r²SCAN gives tetragonal Al2Co7Fe11 (space group P-4m2) a maximum atomic magnetic moment μ_max of 3.00 μ_B, a saturation magnetic polarisation Js of 2.03 T, a magnitude of the spin polarisation P at the Fermi energy of 15 % and a FM stabilisation energy against the most favourable competing order of 78 meV per magnetic atom.